Calculated properties

Crystal & Space group & Theory & Formation energy [eV/atom] \\
\hline
Sn2Zr & P6_422 & GGA-PBEsol & -0.53 \\
CuPdCa & Imma & GGA-PBEsol & -0.48 \\